Computed values

formula, space group, case, theory, remark, result
Nb₈As₅P₂Se, No. 1, close pair, DFT-PBEsol, -, calculated energy gap between occupied and unoccupied states 0.000 eV
ordered Si₀.₅Ge₀.₂₅Sn₀.₂₅, No. 115, "point defect Mg_Sn, under +2% of biaxial strain in the (001) plane, 25% Mg", PBE0, "doubtful: the moment doesn't fit the electron count, so bands are partly filled on this k-mesh", calculated energy gap between occupied and unoccupied states 0.000 eV; net spin magnetisation per cell 1.249 μ_B; largest single-site spin moment (m_max) 0.105 μ_B
ordered Sn₀.₅Si₀.₅S₂, No. 115, "point defect Br_S (next to 2 Si), 1 in 16", DFT (LDA), -, calculated energy gap between occupied and unoccupied states 0.000 eV
In2Ga2AsSb3, P1, "Al substituting for Ga (next to 4 Sb), 1 in 8", r2SCAN+D3(BJ), -, calculated energy gap between occupied and unoccupied states 0.000 eV
stannite SnHgCu₂Se₄, -, "point defect V_Se×, 32-atom cell", DFT-PBEsol, -, calculated energy gap between occupied and unoccupied states 0.000 eV
AlIn₂As₃, No. 156, "point defect V_Al× (site 1 of 2), 48-atom cell", DFT-PBE, "doubtful: the moment doesn't fit the electron count, so bands are partly filled on this k-mesh", calculated energy gap between occupied and unoccupied states 0.000 eV
In6PAs5, P3m1, "neutral In vacancy (site 1 of 6), 36-atom cell", DFT-r2SCAN, -, calculated energy gap between occupied and unoccupied states 0.000 eV
ordered Ge₀.₇₅Si₀.₂₅, No. 166, "point defect V_Si×, 32-atom cell", DFT-PBEsol, -, calculated energy gap between occupied and unoccupied states 0.000 eV